Simulation summary

rev-vdW-DF2//r2SCAN+rVV10 gives butanal adsorbed on methylated amorphous SiO2 with 2.8 Si-CH3/nm² and 1.4 OH/nm² (model of SiOCH) (supercell area of 1.45 nm²) (remark: not checked against measurements; one patch of a glass that a learned potential made; the slab may have a lower form) an energy change on adsorption of the intact molecule (negative if bound) of -0.80 eV.
r2SCAN+rVV10 gives (cyclopentadienyl)tris(dimethylamido)hafnium adsorbed on a full inhibitor layer of hexanethiol (bound by HexSH → C6H13S* + ½ H2; 5.7 per nm²), less one molecule per cell, on bare Ru(0001) (1.57 nm² cell) (remark: not checked against measurements) an energy change on adsorption of the intact molecule (negative if bound) of -0.72 eV.
rev-vdW-DF2//r2SCAN+rVV10 gives bis(ethylcyclopentadienyl)ruthenium adsorbed on a full inhibitor layer of butanal (bound by butanal → C4H7O* + ½ H2; 5.9 per nm²) on clean Mo(110) surface (supercell area of 1.54 nm²) (remark: not checked against measurements) an energy change on adsorption of the intact molecule (negative if bound) of -0.54 eV.
HSE06-D3(BJ)//r2SCAN+rVV10 gives RuO4 adsorbed on β-Si3N4(0001) with surface group densities of 6.0 nm⁻² (OH) and 6.0 nm⁻² (NH) (supercell area of 1.50 nm²) (remark: not checked against measurements; the slab has a lower form) an energy change on adsorption of the intact molecule (negative if bound) of -0.50 eV.
r2SCAN+rVV10 predicts that bis(ethylbenzene)molybdenum adsorbed on a full inhibitor layer of trimethoxy(propyl)silane (bound by Si(nPr)(OMe)3 → SiC5H13O2* + CH2O* + ½ H2; 2.0 per nm²), less one molecule per cell, on bare W(110) (1.48 nm² cell) (remark: not checked against measurements; the reference layer relaxed to a lower form) has an energy change on adsorption of the intact molecule (negative if bound) of -1.76 eV.
optB88-vdW//r2SCAN+rVV10 gives tricarbonyl(trimethylenemethane)ruthenium adsorbed on a full inhibitor layer of acetic acid (bound by AcOH + OH* → C2H3O2* + H2O; 3.8 per nm²) on disordered RuO2 layer on Ru(0001), with 3.8 OH per nm² (a model of ruthenium's native oxide) (supercell area of 1.57 nm²) (remark: not checked against measurements; its electronic state is in doubt; one patch of a glass that a learned potential made) an energy change on adsorption of the intact molecule (negative if bound) of -1.01 eV.
r2SCAN+rVV10 predicts that tricarbonyl(1,3-cyclohexadiene)ruthenium adsorbed on a full inhibitor layer of acetylacetone (enol) (bound by Hacac → C5H7O2* + ½ H2; 3.4 per nm²) on bare TiN(100) (1.78 nm² cell) (remark: not checked against measurements; its electronic state is in doubt) has an energy change on adsorption of the intact molecule (negative if bound) of -0.55 eV.
optB88-vdW//r2SCAN+rVV10 gives HfCl4 adsorbed on a full inhibitor layer of HCOOH (bound by HCOOH → CHO2* + ½ H2; 6.7 per nm²) on clean Cu(111) surface (supercell area of 1.48 nm²) (remark: not checked against measurements; the inhibitors move aside, over an unknown barrier) an energy change on adsorption of the intact molecule (negative if bound) of -1.70 eV.
rev-vdW-DF2//r2SCAN+rVV10 gives H2 adsorbed on a full inhibitor layer of benzenethiol (bound by PhSH + OH* → C6H5S* + H2O; 2.7 per nm²) on amorphous Al2O3 with 7.2 OH/nm² (supercell area of 1.11 nm²) (remark: r2SCAN+rVV10 missed its lab check on layers' densities and losses; includes a surface proton's move; one patch of a glass that a learned potential made; the reference surface relaxed to a lower form; the slab has a lower form) an energy change on adsorption of the intact molecule (negative if bound) of -0.08 eV.
optB88-vdW//r2SCAN+rVV10 gives tricarbonyl(trimethylenemethane)ruthenium adsorbed on a full inhibitor layer of acetylacetone (enol) (bound by Hacac → C5H7O2* + ½ H2; 2.7 per nm²) on clean Co(0001) surface (supercell area of 1.47 nm²) (remark: not checked against measurements) an energy change on adsorption of the intact molecule (negative if bound) of -0.63 eV.
rev-vdW-DF2//r2SCAN+rVV10 gives MoO2Cl2 adsorbed on a full inhibitor layer of butanethiol (bound by BuSH + OH* → C4H9S* + H2O; 3.3 per nm²) on amorphous HfO2 with 6.7 OH/nm² (supercell area of 1.19 nm²) (remark: not checked against measurements; includes a rearrangement of the surface; one patch of a glass that a learned potential made) an energy change on adsorption of the intact molecule (negative if bound) of -1.05 eV.
optB88-vdW//r2SCAN+rVV10 predicts that bis(ethylcyclopentadienyl)ruthenium adsorbed on a full inhibitor layer of aniline (bound by aniline + OH* → C6H6N* + H2O; 3.9 per nm²), less one molecule per cell, on amorphous Ta2O5 with 4.7 OH/nm² (supercell area of 1.27 nm²) (remark: not checked against measurements; crowded by its periodic images; one patch of a glass that a learned potential made; the slab has a lower form) has an energy change on adsorption of the intact molecule (negative if bound) of -0.94 eV.
RPBE//r2SCAN+rVV10 gives H2 adsorbed on bare CoSi2(111), ending in a Si-Co-Si trilayer (1.10 nm² cell) (remark: not checked against measurements) an energy change on adsorption of the intact molecule (negative if bound) of 0.00 eV.